Calculated properties

At the DD-PBE0 on HSE06 geometries level, a substitutional carbon dopant neighboring a chromium interstitial (C(Si)–Crᵢ) in diamond cubic Si (charge 0, spin 2, about Cs symmetry, nucleus: Cr with 1 C at 2.08 Å and 8 Si at 2.39 to 2.95 Å, part of the defect and with the most spin) shows a spin-up minus spin-down electron count in the atom's Voronoi cell of 3.406 electrons.